First-principles data

rev-vdW-DF2 run on reaction Mo((CH3)3CNH)(NH3)* → Mo((CH3)3CN)(NH3)* + H* on Mo/N-terminated β-Mo2N(001) (remark: the program warned about an electronic state; the barrier may be too low, as DFT didn't follow the whole path) finished: N-H distance in the transition state (breaking bond) = 1.38 Å, magnitude of the transition state's imaginary frequency (rigid slab) = 1295 cm-1, net Bader charge on the adsorbate in the transition state = -0.13 e, zero-point correction to the forward barrier = -0.20 eV
PBE0-D3(BJ)/SMD//B3LYP-D4 with no outer waters run on the aqueous conversion of [Al(C2H3O2)2(H2O)4]⁺ (octahedral, singlet, ligand bound by 2 carboxyl O) to [Al(C2H3O2)2(H2O)3]⁺ (octahedral, singlet, ligand bound by 3 carboxyl O), balanced by liquid water; ligand, in any protonation state: acetate (remark: not checked against measurements) finished: standard Gibbs energy change at 25 °C = 10.0 kJ/mol
PBE0-D3(BJ) run on the gas-phase reaction MgH2 + NH3 → MgH(NH2) + H2 finished: magnitude of the transition state's imaginary frequency = 1090 cm-1, N-H distance in the transition state (breaking bond) = 1.420 Å, Mg-H distance in the transition state (breaking bond) = 1.967 Å, H-H distance in the transition state (forming bond) = 0.981 Å, Mg-N distance in the transition state (forming bond) = 2.009 Å
r2SCAN on r2SCAN+rVV10 geometries run on glassy phosphosilicate network of composition Si32P4O74 with 0.125 P atoms per Si, reaction P=O + NH3 → P(NH2)-OH of one molecule with one P=O bond, at one 1.46 Å bond picked as typical, with the attacked P bonded to O at 1.46, O at 1.55, O at 1.57 and O at 1.58 Å, and the double bond's O to 1 P (remark: the same calculation in r2SCAN+rVV10 missed its lab check on reaction energies; the glass is a bond-switching model) finished: reaction energy (from the free gas and the empty glass, negative if favourable) = 1.00 eV